*Zr(CH3O)(CH3) decomposition to *Zr(CH3O) + *CH3 over the Si-terminated (021) facet of ZrSi2 (lattice constants c < a < b) by RPBE//rev-vdW-DF2 (remark: this method puts whole depositions too far uphill) → ΔE of reaction with adsorbates at infinite separation -0.85 eV
amorphous Ga-Zn oxide (Ga:Zn = 2:1), Ga atom (bonded to 4 O; 3.18 Å from the defect) at interstitial H (charge -1; as H on metal; nearest metals Ga at 1.6 Å, Zn at 1.8 Å, Ga at 2.9 Å, Ga at 3.2 Å and Zn at 3.2 Å) by HSE06 on r2SCAN geometries (remark: such values missed their lab check; a learned potential made the glass; usually not the lowest form at this charge) → quadrupole interaction constant C_Q of the ⁷¹Ga nucleus 12.4 MHz
c-silicon, Se_Si–Ni_i pair, charge +1, spin 1/2, about Cs symmetry, nucleus: Si with 4 Si at 2.35 to 2.36 Å, 7.89 Å from the atom with the most spin, mean of 2 alike by hybrid DFT (HSE06) (remark: probably depends on the cell's size) → spin-up minus spin-down electron count in the atom's Voronoi cell 0.011 electrons, s-projected spin magnetization within the atom's PAW sphere 0.001 electrons, local p-channel spin population (PAW-sphere projection) 0.002 electrons
otherwise clean InAs(001) with the β2(2×4) reconstruction, reaction AsH3(g) + Cl* → AsH2* + HCl(g) (exchange with a surface group; the molecule's H atom bonds to the surface group's Cl atom, and the rest of the molecule stays on the surface) at a surface In atom at the trench's edge, with an H-terminated As neighbour, 2.96 nm² supercell by transition-state theory on r2SCAN+rVV10 (remark: not checked against measurements; the barrier may be largely the molecule's release from another site) → log10(rate/s⁻¹) per free site from the gas at 1 Torr, 400 °C -3.1, log10(rate/s⁻¹) per free site from the gas at 1 Torr, 550 °C -2.0, log10(rate/s⁻¹) per free site from the gas at 1 Torr, 700 °C -1.2, log10 of the rate constant in s⁻¹ from the adsorbed state at 400 °C 2.4, log10 of the rate constant in s⁻¹ from the adsorbed state at 550 °C 4.3, log10 of the rate constant in s⁻¹ from the adsorbed state at 700 °C 5.5
MgO(111) covered with bridging OH at 13.1 per square nanometre, band of the O-H stretch of weakly hydrogen-bonded OH bonded to Hf and three Mg (the lower in wavenumber of 2 such; one mode per cell) at the reacting site after the step O-H* + Hf(NMe2)4 → O-Hf(NMe2)3* + HNMe2, 0.9 nm² supercell by r2SCAN+rVV10 (remark: the product may have lower forms) → d_avg of the bonds involved in the stretching mode 0.966 Å, Cartesian interatomic force constant along the bond 47.4 eV/Å², hydrogen-bonding distance r(H···O) 2.37 Å
Ga_Hf defect near the interface between amorphous HfO2 and the amorphous In3GaZn2O8 beneath it, 8-coordinated site (all O) in amorphous HfO2, 1.9 Å away from interface 1 by hybrid DFT (HSE06) (remark: one site in one model; a metastable level; includes a wider rearrangement of the stack; involves a charge at which the stack's own anions bond to each other; not converged with the cell's size; this method missed its lab check) → E(+1/0) − EV, with EV of amorphous In3GaZn2O8 1.90 eV, CTL (+1/0) depth below the a-In3GaZn2O8 CBM 0.36 eV, E(+1/0) − EV, with EV of amorphous HfO2 2.34 eV, CTL (+1/0) depth below the a-HfO2 CBM 3.22 eV
iridium adatom on vanadium (110) by transition-state theory on PBEsol (remark: the same calculation in r2SCAN+rVV10 missed its lab check on barriers) → jump rate per path along the easiest diffusion direction at 25 °C 11000 s⁻¹, jump rate per path along the easiest diffusion direction at 100 °C 460000 s⁻¹, jump rate per path along the easiest diffusion direction at 250 °C 3.3e+07 s⁻¹, jump rate per path along the easiest diffusion direction at 400 °C 3.6e+08 s⁻¹
adsorbed Y monomer on TiN(111) precovered with one monolayer of O in the positions of the next N atoms by r2SCAN+rVV10 (remark: this method missed its lab check on barriers; an idealized termination) → surface migration energy by the hopping mechanism, easiest direction 0.883 eV
bare Pt(111) slab, N atom (in C6H14NSi; bonded to 2 C and Si) of reacted SiH3(NiPr2) (split into C6H14NSi (on Pt) and 3 × H (on Pt)), coverage = 0.94/nm2 by RPBE ΔSCF on r2SCAN+rVV10 geometries (remark: its lab check passed, but had no case like this; other products may be lower) → N 1s binding energy (referenced to the Fermi level, calibrated to one measured line) 397.86 eV
bare monoclinic ZrO2(-111), Cl atom (in Cl3Ge; bonded to Ge) of reacted GeCl4 (split into Cl3Ge (on O and Zr) and Cl (on Zr)), coverage 0.75 per nm² by HSE06 ΔSCF on r2SCAN+rVV10 geometries (remark: its lab check passed, but had no case like this; other products may be lower) → Cl 2p3/2 binding energy (referenced to the vacuum level of the adsorbate-free surface, calibrated to one measured line) 205.56 eV
HfSiO4 (I41/amd), F on O's site next to P on Si's site, in its lowest form at each charge by DFT (r2SCAN) (remark: the pair may not be bound; not checked against measurements) → transition level ε(2+/0) measured from the VBM 2.99 eV, pressure coefficient of the (+2/0) transition level relative to the valence band maximum 3 meV/GPa, rate of change with pressure of EC − ET for the (+2/0) level 22 meV/GPa
first transition state in the aqueous cleavage of the Si-Si bond of SiHF-Si on an edge of a ten-atom cage cut from silicon and capped with H, as on a (100) face (a cluster model of silicon) by water (helped by NH3), 3 further explicit waters, etchant at 1 mol/L, associative path; at this point: Si-O forms and H transfer by ωB97M-V/SMD//B3LYP-D4 → Wiberg bond index (WBI) for the Si-Si bond to the departing group 0.94, IAO charge on the central Si atom 0.78 e, charge of the departing Si atom in the intrinsic atomic orbital basis 0.01 e, Wiberg bond order (WBO) of the forming silicon–oxygen bond 0.38
ZB gallium arsenide, Si_As–Va_As pair, defect charge -1, electron spin 1/2, point symmetry ~C1 by PBEsol on HSE06 geometries (remark: this charge is never the stable one) → spin population summed over all As atoms 0.36 electrons, spin population summed over all Ga atoms 0.63 electrons, spin population summed over all Si atoms 0.00 electrons
tungstenite (tungsten disulfide) (P6_3/mmc), Nb_W–Va_S pair, 2H polytype, at the measured lattice, charge -1, atom: W with 5 S at 2.37 to 2.40 Å and 1 Nb at 3.05 Å, 2.4 Å from the defect by r2SCAN ΔSCF (remark: such values missed their lab check, which had only other elements) → W 4f core-electron binding energy shift (ΔCEBE) relative to the pristine lattice -0.69 eV, W 4f initial-state CLS vs. defect-free bulk -0.61 eV, final-state contribution to the W 4f core-level shift relative to the perfect crystal -0.08 eV
monoclinic HfO2 (P21/c), In on Hf's site next to In on Hf's site, charge -1, spin 1/2, about C1 symmetry, nucleus: O with 2 Hf at 2.01 to 2.04 Å and 1 In at 2.22 Å, 2.74 Å from the atom with the most spin by PBEsol on HSE06 geometries (remark: this charge is never the stable one) → isotropic ¹⁷O hyperfine constant A_iso -4.59 MHz, ¹⁷O anisotropic HFCC A_aniso (A∥ = A_iso + 2A_aniso) -13.0 MHz, e²qQ/h for ¹⁷O 0.74 MHz, spin-up minus spin-down electron count in the atom's Voronoi cell 0.083 electrons
Mn-doped Ta(110) with 0.25 ML Mn substituted in the surface layer by r2SCAN+rVV10 (remark: the clean slab's structure differs between functionals; the added element's arrangement is assumed) → work function 4.64 eV